Calculated properties

Ta3SbSe3 (P63/m) by r²SCAN+rVV10 => computed E$_{gap}$ 0.00 eV
triclinic Cd$_{14}$O$_{25}$B$_8$ (P1, no. 1) by DFT (r2SCAN) => mass density 5.86 g/cm³, energy above the lowest-energy combination of other phases 40 meV atom⁻¹, atomisation energy per atom 4.70 eV/atom
rhombohedral Zn$_3$Ge$_5$Re$_4$O$_6$N$_{10}$ (R3m, no. 160) by DFT (r2SCAN) => modulus of rigidity 113 GPa, E-modulus 294 GPa
tetragonal NbLi$_3$S$_4$ (I4$_1$/amd, no. 141) by r²SCAN+rVV10 => mass density 2.98 g/cm³, energy above the lowest-energy combination of other phases -21 meV atom⁻¹, atomisation energy per atom 4.35 eV/atom; vs experimental value: NbLi3S4 (rock salt): density = 2.92 g/cm³ (powder, mechanochemically prepared, may contain amorphous phase, gas pycnometry)